Within PET-OMat-S+D3(BJ) (machine-learned potential), orthorhombic Sb2S3 (ε_biax = +3% in the (001) plane) is found to have an energy relative to the unstrained structure of 7.821 meV/atom and a direction-averaged in-plane stress σip (positive for tension) of 1.698 GPa.
Within r²SCAN, Cs2SeF2Cl4 in I4/mmm (+2.25% strain applied along the [110] axis) is found to have an energy relative to the unstrained structure of 0.591 meV/atom and an axial stress under uniaxial loading (tensile positive) of 0.292 GPa.
CrMo3Ru2 in R-3m (ε_biax = +1.2% in the (11-20) plane) was studied in MACE-MPA-0 (machine-learned potential), where its energy relative to the unstrained structure equals 4.856 meV/atom and its direction-averaged in-plane stress σip (positive for tension) equals 4.399 GPa.
In5Ga2P5As2 in R3m (ε_biax = +1.5% in the (0001) plane) was studied in r²SCAN, where its energy relative to the unstrained structure equals 4.952 meV/atom and its direction-averaged in-plane stress σip (positive for tension) equals 2.074 GPa.
Within SCAN, rocksaline MgMoN2 (ε_biax = +2.4% in the (11-20) plane) is found to have an energy relative to the unstrained structure of 19.58 meV/atom and a direction-averaged in-plane stress σip (positive for tension) of 13.17 GPa.
Within optPBE-vdW, B2NAs in P-4m2 ([001] axis strained by +1.6%, remaining dimensions unchanged) is found to have an energy relative to the unstrained structure of 3.163 meV/atom and an axial stress under uniaxial loading (tensile positive) of 6.592 GPa.
Within PBEsol, ZnHgTe2 in P3m1 (ε_biax = -3% in the (11-20) plane) is found to have an energy relative to the unstrained structure of 12.33 meV/atom and a direction-averaged in-plane stress σip (positive for tension) of -2.000 GPa.
Within LDA, CuInSe2 in P-4m2 (+3% biaxial strain in the (001) plane) is found to have an energy relative to the unstrained structure of 8.020 meV/atom and a direction-averaged in-plane stress σip (positive for tension) of 1.761 GPa.
PbO in Pnma (ε_biax = -3% in the (100) plane) was studied in rVV10, where its energy relative to the unstrained structure equals 7.157 meV/atom and its direction-averaged in-plane stress σip (positive for tension) equals -2.098 GPa.
Within SevenNet-0 (machine-learned potential), In6P4SbAs in Cm (+3% biaxial strain in the (010) plane, other dimensions held) is found to have an energy relative to the unstrained structure of 15.58 meV/atom and a direction-averaged in-plane stress σip (positive for tension) of 2.714 GPa.
Ba2N2H in C2/c (ε_biax = -1% in the (001) plane) was studied in SevenNet-0 (machine-learned potential), where its energy relative to the unstrained structure equals 0.787 meV/atom and its direction-averaged in-plane stress σip (positive for tension) equals -0.607 GPa.
wurtzite MgTe in P6_3mc (ε_biax = +1.5% in the (0001) plane) was studied in WC, where its energy relative to the unstrained structure equals 2.444 meV/atom and its direction-averaged in-plane stress σip (positive for tension) equals 0.837 GPa.
In2Ga3P3As2 in R3m (ε_biax = +1% in the (11-20) plane) was studied in MACE-MPA-0+D3(BJ) (machine-learned potential), where its energy relative to the unstrained structure equals 1.958 meV/atom and its direction-averaged in-plane stress σip (positive for tension) equals 1.321 GPa.
Ge2Si in P-3m1 (ε_biax = -0.75% in the (0001) plane) was studied in PBEsol, where its energy relative to the unstrained structure equals 1.457 meV/atom and its direction-averaged in-plane stress σip (positive for tension) equals -1.444 GPa.
Within PET-OMat-S (machine-learned potential), chalcopyrite-type ZnSiP2 (-0.8% strain applied along the [100] axis) is found to have an energy relative to the unstrained structure of 0.397 meV/atom and an axial stress under uniaxial loading (tensile positive) of -0.815 GPa.
Mg3CdS4 in P-43m (-0.75% strain applied along the [001] axis) was studied in LDA, where its energy relative to the unstrained structure equals 0.122 meV/atom and its axial stress under uniaxial loading (tensile positive) equals -0.228 GPa.